First-principles data

At the LDA level, Pb2 Se1 Sn2 Te3 in R3m, No. 160 shows a bulk modulus of 46 GPa.
At the SevenNet-l3i5 (machine-learned potential) level, Ni5 Pd1 in P-3m1, No. 164 shows a bulk modulus of 219 GPa.
At the PET-MAD-S 1.6+D3(BJ) (machine-learned potential) level, As3 P1 Si2 Zn2 in C2, No. 5 shows a bulk modulus of 76 GPa.
According to MACE-MPA-0 (machine-learned potential), Ag5 Ba3 in Cmcm, No. 63 has a bulk modulus of 21 GPa.